- Dy2Ni2In [P4/mbm]: r2SCAN+rVV10 enthalpy of formation -0.5 eV/atom
- CuAsSe [Pmn21]: phonons alone in PBEsol, at 300 K electron MFP at 300 K 6.5 nm
- Rb2Ag2SnTe4 [Fmm2]: PBEsol, with the gap widened to HSE06's ε∞ (scissor-corrected to the HSE06 gap) 8.0, static dielectric constant ε0 with a scissor correction to the HSE06 gap 12.0
- SrLaFeO4(101) slab [I4mm]: r²SCAN (remark: may be polar) surface energy 1.1 J m-2
- Bi24Nb2O41 [P222]: r²SCAN piezoelectric coefficient e33 along the direction of its maximum 0.49 C/m2, maximum longitudinal piezoelectric coefficient d33 11.3 pC/N, piezoelectric voltage coefficient g33 along the direction of its maximum 23.1 mV m/N, maximum shear-mode piezoelectric charge coefficient 60.8 pC/N, hydrostatic charge constant (dh) 0.0 pC/N, highest piezoelectric coupling k² for thickness-longitudinal vibration 0.6 %
- Y4Al2O [I4/mmm]: Boltzmann equation in r2SCAN mean ratio of phonon line width to phonon frequency at 300 K (DFT-BTE, r2SCAN) 8.43 %
- ZnIn2Te4 [I-4]: r²SCAN electronic part of the relative permittivity (εel) 8.53, lowest optical phonon frequency at Γ 52 cm⁻¹, frequency of the highest optical mode at the Γ point (LO–TO splitting included) 191 cm⁻¹, largest eigenvalue of the static dielectric tensor 11.9
- ThHg6 [P4/mmm]: r2SCAN, with independent particles k_film(193 nm) 1.54, index of refraction of the film at 193 nm 0.91